First-principles data

formula & symmetry & system & functional & volume [Å³ per atom] \\
\hline
AlB$_3$N$_4$ & Cm & - & rev-vdW-DF2 & 9 \\
HfPd & P4/nmm & - & PET-MAD-S 1.6 (machine-learned potential) & 18 \\
YAu$_5$Al$_2$ & I4/mmm & - & GGA-PBEsol & 18 \\
Ba$_6$Bi$_3$S$_2$ & I4/mmm & - & GGA-PBEsol & 43 \\
Pb$_5$Ge$_2$Sn$_3$ & Imm2 & under biaxial strain of -1% in the (010) plane & GGA-PBEsol & 35 \\
KNiGaF6 & P312 & - & PBEsol+U & 15 \\
BaRu$_2$GeP & I4mm & - & HSE06 hybrid DFT & 20 \\
Ta$_{11}$Cr & Cmmm & - & GGA-PBEsol & 17 \\
A15 V$_3$Co & - & uniaxial strain ε = -1% along [001] & r2SCAN meta-GGA & 12 \\
LiTiIrSi & F$\bar{4}$3m & - & DFT-LDA & 13 \\
Pb$_2$MgSnS$_4$ & Pmm2 & - & SevenNet-0 (machine-learned potential) & 24 \\
Pb$_2$STe & P4/mmm & - & DFT-LDA & 29 \\
Ag$_4$Cd$_2$SiGeSe$_4$Te$_4$ & C2 & - & GGA-PBEsol & 28 \\
NbMo$_2$CrN$_2$ & P4mm & under biaxial strain of +1% in the (001) plane & GGA-PBEsol & 12 \\
Cr$_2$Rh$_2$CoNi & Pm & - & PET-OMat-S (machine-learned potential) & 12 \\
In5P4Sb & I-4m2 & +1.5% uniaxial strain along [001] & GGA-PBEsol & 27 \\